DFT results

When Pa3Ru3Ga8 in Immm is calculated with r2SCAN, from the Fermi surface, the average plasma frequency ω_p is 2.20 eV.